Computed values

r²SCAN+rVV10 run on pristine (0001) facet of α-phase Al₂O₃, surface O atom (bonded to 5 Al; 2.1 Å below the adsorbate-free surface's top heavy atom; one of 3 alike) beside reacted GeCl4 (split into Cl3Ge (on Al and O) and Cl (on Al)), 0.73 nm⁻² coverage (remark: other products may be lower) finished: length of the shortest oxygen–aluminum bond = 1.88 angstrom, length of the longest oxygen–aluminum bond = 2.24 angstrom